Formula  Symmetry  System  Theory  Result
TiSi2  No. 63  migration of the Al interstitial, a < c < b  DFT-r2SCAN  magnetic moment of Al (in the lowest state) 0 μB; relaxation volume (in the lowest state) 22.3 Å³; shortest Al-Si distance (in the lowest state) 2.37 Å; shortest Al-Ti distance (in the lowest state) 2.55 Å
Co  No. 225  aluminum impurity atom on the (111) facet, unreconstructed stepped (332) surface, 11.3 Å wide terraces, close-packed B steps with triangular microfacets, one first-layer Co at the step bottom replaced by Al every 7.3 Å along the step  DFT-PBEsol  magnetic moment of Al 0.1 μB